[MACE-MPA-0 (machine-learned potential)] Cs₂MnCl₄Br₂ in I4/mmm, #139: polycrystalline shear modulus in the Voigt-Reuss-Hill approximation = 4.82 GPa, isotropic Young's modulus in the Voigt–Reuss–Hill (VRH) scheme = 11.39 GPa, single-crystal elastic constant C11 = 13.99 GPa, single-crystal elastic constant C12 = 2.25 GPa, single-crystal elastic constant C13 = 1.90 GPa, single-crystal elastic constant C33 = 13.55 GPa
[r2SCAN] Zr₃RhNiAuZn₃ in P3, #143, Au_Zn⁰ defect, 27 atoms/cell: electronic density of states near the Fermi level (within about 0.4 eV) = 0.624 states/eV per atom
[LDA] scheelite ZrGeO₄, Cd_Zr defect, substitution level 1/4: net μ_spin per cell = 2 μ_B, largest atomic spin magnetic moment = 0.262 μ_B
[HSE06] In2PAs in Pmc21, (010) surface, 21.9 Å film: calculated smallest valence-to-conduction band gap at the same k-point = 1.176 eV
[MACE-MPA-0 (machine-learned potential)] CrFeCoGa in F-43m: cell volume per atom = 11.8 Å³ per atom
[LDA] Sn₃Ge₉Si₂ in P1, #1, V_Ge⁰ defect (site 8 of 9), 28-atom cell, chemical potentials of the pure elements (remark: doubtful: it includes the strain energy of another functional's geometry): E_form = 1.71 eV
[MACE-MPA-0 (machine-learned potential)] ordered In₀.₅Al₀.₅P₀.₂₅As₀.₇₅ in Cmm2, #35: polycrystalline shear modulus in the Voigt-Reuss-Hill approximation = 27.94 GPa, isotropic Young's modulus in the Voigt–Reuss–Hill (VRH) scheme = 73.71 GPa, Poisson's ratio (Voigt–Reuss–Hill average) = 0.319, H_V (empirical estimate) = 4.219 GPa, polycrystalline longitudinal sound velocity = 4.897 km/s, v_t (polycrystal) = 2.524 km/s
[r2SCAN] ordered InP₀.₂As₀.₈ in I4/mmm, #139: calculated E_gap = 0.00 eV
[rev-vdW-DF2] PdSn₄(100) surface in P4/nbm, #125, film thickness 12.9 Å: WF = 4.28 eV
[PBEsol] Cs2NaCeCl6 in Fm-3m, Rb substituting for Cs, 1 in 8: net μ_spin per cell = 4 μ_B, largest atomic spin magnetic moment = 0.967 μ_B
[OFR2] TiSnPt₂Se₈ in P3m1, #156, Ga_Sn defect, substitution level 1/4: electronic density of states near the Fermi level (within about 0.4 eV) = 0.285 states/eV per atom
[PBEsol] SrCa₄Ag₂ in P2₁/m, #11, V_Ca⁰ defect (3-fold site), 28 atoms/cell: electronic density of states near the Fermi level (within about 0.4 eV) = 0.864 states/eV per atom
[PBEsol+D3(BJ)] PbO₂(100) surface in Pnma, #62, film thickness 4.1 Å (remark: doubtful: it includes the strain energy of another functional's geometry): γ_surf = 0.86 J m-2
[r2SCAN] BeZn₃S₄ in P4̄3m, #215: lattice constant a = 5.259 Å
[PBEsol] Fe₂CoPt₃ in Cmmm, #65: cell volume per atom = 13.3 Å³ per atom
[PBEsol] CuInAl4O8 in F-43m, neutral F interstitial, 28-atom cell, from the pure elements: E_form = -0.47 eV
[r2SCAN+SOC] WRu₂Ga(110) surface in P4/mmm, #123, film thickness 4.2 Å: calculated E_gap = 0.00 eV
[vdW-DF2] La₆RhZn₂ in P6̄2m, #189, Rh_Zn⁰ defect, 27-atom cell, chemical potentials of the pure elements (remark: doubtful: it includes the strain energy of another functional's geometry): E_form = -0.88 eV
[MACE-MPA-0 (machine-learned potential)] Sc₂TiRh₅B₂ in P4/mbm, #127, Hf_Sc defect, substitution level 1/8: substitutional energy = 0.21 eV
[PBEsol] Sc2GeS in R-3m, As substituting for S, 1 in 7 (remark: doubtful): substitutional energy = 1.44 eV
[PBEsol] Pd₃In(0001) surface in P6₃/mmc, #194, film thickness 6.8 Å: γ_surf = 1.43 J m-2
[OFR2] Ca₂Ru₂O₇ in I4₁/amd, #141, Pb_Ru defect, substitution level 1/8 (remark: doubtful: it includes the strain energy of another functional's geometry): substitutional energy = 1.65 eV
[HSE06] YScCu₂Ga₂(112̄0) surface in P3̄m1, #164, film thickness 4.2 Å: calculated E_gap = 0.00 eV
[HSE06] Pd3Tl2Se2 in R-3m, neutral Tl vacancy (8-fold site), 28-atom cell: electronic density of states near the Fermi level (within about 0.4 eV) = 0.394 states/eV per atom
[vdW-DF2] Cs₂TaBr₂I₄ in C2/m, #12: electronic density of states near the Fermi level (within about 0.4 eV) = 0.766 states/eV per atom
[LDA] open-framework Si (Si24) in Cmcm, #63, Na_Si defect (site 2 of 3), substitution level 1/36: net μ_spin per cell = 0.984 μ_B, largest atomic spin magnetic moment = 0.306 μ_B
[PBEsol+DMFT] LiRuO3 in C2/m: maximum dynamically screened moment of a d shell in the paramagnetic state = 0.305 μ_B, largest instantaneous d-shell magnetic moment = 1.706 μ_B
[PET-OMAD-S (machine-learned potential)] ordered YAuSi₀.₂₅Ge₀.₇₅ in Cm, #8: v_t (polycrystal) = 2.239 km/s, θ_D from elastic constants = 273.5 K
[r2SCAN] CsPbTlCl₆(112̄0) surface in P312, #149, film thickness 14.4 Å: mean NN distance = 2.690 Å, film thickness t from the outermost nuclear positions = 12.97 Å, separation of the closest pair of atoms = 2.420 Å
[PBEsol] Co4PtNi in P6/mmm, neutral Pt vacancy, 36-atom cell (remark: doubtful): net μ_spin per cell = 47.77 μ_B
[r2SCAN+SOC] ordered In₀.₁₂₅Ga₀.₈₇₅P₀.₂₅As₀.₇₅ in P1, #1, V_Ga⁰ defect (site 5 of 7), 32-atom cell, chemical potentials of the pure elements (remark: doubtful: it includes the strain energy of another functional's geometry): E_form = 4.07 eV
[HSE12s] MgYbGa₄(112̄0) surface in P6̄m2, #187, film thickness 8.7 Å: calculated E_gap = 0.00 eV